DFT results

r2SCAN meta-GGA gives a neutral La-on-Ca antisite in CaLaSe2 (space group I41/amd) (32-atom cell, from the pure elements) an E<sub>form</sub> of -0.04 eV.